First-principles data

crystal & space group & method & magnetisation with non-collinear order allowed [T] & energy of the FM state above the lowest magnetic order (collinear or noncollinear) [meV per magnetic atom] \\
\hline
Mn3GaN (manganese gallium nitride) & Pm-3m, no. 221 & r²SCAN & 0.00 & 181 \\
antiperovskite Mn3PtN & Pm-3m & r²SCAN & 0.00 & 151 \\